DFT results

According to DFT (PBEsol), the Ag₂Au₈Sc (1 0 0) surface [C2/m] (21.4 Å thin film) has a computed Eg of 0.00 eV.

According to hybrid DFT (HSE06), ZnMg₅Ge₃O₁₂ [P1] has a computed Eg of 5.04 eV.